Computed values

r²SCAN predicts that Zr₄MnNi (I422, tetragonal) has a dNN(Mn–Ni) of 2.64 Å and a dNN(Zr–Ni) of 2.80 Å.